Computed values

Within DFT (r2SCAN), anti-La2O3-type Mg$_{3}$Sb$_{2}$ is found to have a density of 4.01 g/cm³ and a cohesive energy of 2.54 eV/atom. Experiment gives it a density of 4.088 g/cm³ (298 K).
Within DFT (r2SCAN), PtSrP [P6$_{3}$/mmc, no. 194] is found to have a density of 7.90 g/cm³, an energy above competing phases of 18 meV/atom, a cohesive energy of 4.86 eV/atom and a states at Fermi level of 0.49 per eV per atom.
ScLiRb$_{2}$F$_{6}$ [P6$_{3}$mc, no. 186] was studied in DFT (r2SCAN), where its density equals 3.74 g/cm³, its energy above competing phases equals 11 meV/atom and its cohesive energy equals 4.83 eV/atom.
Ni5Be3BiTe [P4/nmm] was studied in r2SCAN+rVV10, where its density equals 8.06 g/cm³, its cohesive energy equals 4.40 eV/atom and its states at Fermi level equals 0.41 per eV per atom.